Compound	Space group	Case	Theory	Remark	Result
interstitial H near the interface of amorphous HfO2 on amorphous InGa3Zn2O8	-	1.4 Å into the amorphous InGa3Zn2O8 from interface 1, bonded to 1 O at charge +1, bonded to 1 In + 1 Zn at charge -1, Fermi level at the VBM of amorphous InGa3Zn2O8, against H2 molecules	HISS	one site in one model; includes a wider rearrangement of the stack; not checked against measurements	formation energy (charge -1) 4.52 eV
Ba-doped antipolar orthorhombic Pbca HfO2 with 3.12% Ba on the cation sites and 1.56% charge-compensating O vacancies on the O sites	-	lattice-matched to the polar phase's (111) plane under -3% biaxial strain, own minimum-energy orientation, cation disorder from a single Hf31BaO63 SQS	r²SCAN+rVV10	not checked against measurements	energy relative to the polar Pca21 film -39.9 meV per formula unit
2-atom antimony nucleus on the surface of monolayer WSe2	-	no reaction with the surface	DFT-PBEsol	the same calculation in r2SCAN+rVV10 missed its lab check	energy of the heaped or upright form less the flat-lying form 0.03 eV
Ar + La system (two neutral atoms in free space)	-	head-on approach along the lowest potential curve found, at the stated c.m. energy	scalar-relativistic ωB97M-V	not checked against measurements	distance of closest approach (at 1000 eV) 0.598 Å; distance of closest approach (at 3000 eV) 0.4094 Å
melt-quenched amorphous InGaZnO4 (quench rate 270 K/ps)	-	Ga atom (bonded to 5 O at 1.86 to 2.11 Å), sample 5, generated by quenching, no defect introduced	HSE06 on r²SCAN geometries	such values missed their lab check; a learned potential made the glass	quadrupole coupling C_Q of ⁷¹Ga 25.5 MHz
intermetallic Hf5GaSn3	#193	r²SCAN geometry	LAK	-	mean Fermi velocity 4.29 ×10⁵ m/s
non-crystalline In–Ga–Zn oxide with [In]:[Ga]:[Zn] = 1:3:6	-	O atom (bonded to 1 Ga and 3 Zn; 2.61 Å from the defect) at an O vacancy holding one H (charge -1; as H on metal; the missing O was bonded to 2 Ga and 1 Zn; nearest metals Ga at 1.8 Å, Zn at 2.0 Å, Ga at 2.4 Å, Zn at 2.5 Å and Zn at 3.1 Å)	DFT-r2SCAN	not checked against measurements; a learned potential made the glass; it may ionize in a larger cell; metals trap two of the electrons, and in HSE06 such forms are almost never as stable as charge +1; without the cell's charged background, about 0.2 eV higher per unit of positive charge; with the core hole its sign may differ	initial-state O 1s binding-energy shift (relative to its element's mean in the defect-free film) 0.14 eV; initial-state O 1s binding-energy shift (relative to the same atom without the defect) -0.05 eV
outward hopping of H atoms at the NiAl(110) surface with Al/Ni termination	-	initial state: most stable subsurface site down to 2.15 Å, final state: most stable surface site, 1.4 H atoms nm⁻²	rev-vdW-DF2	not checked against measurements	overall barrier (without zero-point energy) 0.33 eV; zero-point correction to the barrier -0.02 eV; rate prefactor (300 °C) 8.2e+12 s⁻¹
asymmetric 52.2° grain boundary (3 -4 0)/(2 -11 10) (Σ75) in CsCl-type OsAl	-	-	PBEsol+SOC + Landauer transport	the same calculation in r2SCAN missed its lab check on pure metals' clean boundaries; may not be converged	specific resistance 1.33 fΩ m²; mean electron reflection probability 62.5 %; Landauer conductance per area 0.4678 ×10¹⁵ S/m²
cyclo[CH(SiH3)CHCHCHCH](ads) on TiSi(210) (Si-terminated, axis convention b < c < a)	-	-	detailed balance with unit sticking on optB88-vdW//rev-vdW-DF2	the same calculation in rev-vdW-DF2 missed its lab check on binding energies	log10 of the desorption rate constant in s⁻¹ (200 °C) 1.6; log10 of the desorption rate constant in s⁻¹ (300 °C) 4.6; log10 of the desorption rate constant in s⁻¹ (400 °C) 6.6
gas-phase reaction HfCp2Cl2 + SiH3OSiOSiH3 → Hf(SiCl(OSiH3)2)Cp2Cl	-	second reactant: a molecular model of a twofold Si, which is a silylene; surface modeled: silica	ωB97X-D3(BJ)	-	Hirshfeld charge on the Hf in the product 0.42 e; Hirshfeld charge on the Si at the reaction site in the product 0.29 e
the aqueous cleavage of the Si-Si bond of Si(SiH3)(OH)2-SiH3 (a cluster model of silicon) by water (helped by HF)	-	3 further explicit waters, etchant at 1 mol/L, an alternative to the lowest path found, associative path	ωB97M-V/SMD//B3LYP-D4	this method missed its lab check	Gibbs energy barrier at 25 °C (largest rise from the reactants or any minimum reached first) 99.6 kJ/mol
clean Si-Co-Si trilayer-terminated CoSi2(111)	-	O atom (in C4CoO4; bonded to C, and to Si of the surface) of reacted Co2(CO)8 (split into 2 × C4CoO4 (on Co and Si)), adsorbate coverage of 0.91 per nm²	RPBE ΔSCF on r²SCAN+rVV10 geometries	its lab check passed, but had no case like this; other products may be lower	core-level O 1s binding energy (from the Fermi level, calibrated to one measured line) 532.17 eV
Mo(110) (clean surface)	-	(diisopropylamino)silane adsorbed on a full inhibitor layer of butanethiol (bound by BuSH → C4H9S* + ½ H2; 5.9 per nm²), less one molecule per cell,, cell footprint 1.54 nm²	optB88-vdW//r²SCAN+rVV10	not checked against measurements	molecular adsorption energy (negative if bound) -0.66 eV
MgIn3	Pm-3m	averaged over orientations, single crystal with fully diffuse surfaces	PBEsol + a Boltzmann size-effect model	not checked against measurements; its bulk resistivity comes from a calculation that missed its lab check	square-wire resistivity at 295 K (5 nm wide) 25.7 μΩ cm; square-wire resistivity at 295 K (10 nm wide) 16.4 μΩ cm; square-wire resistivity at 295 K (20 nm wide) 11.7 μΩ cm; square-wire resistivity at 295 K (50 nm wide) 9.01 μΩ cm
F atom elimination from TeF2 upon gas-phase electron capture to leave the TeF⁻ anion	-	-	CCSD(T)//ωB97X-D3(BJ)	not checked against measurements	thermochemical threshold energy at 0 K 1.57 eV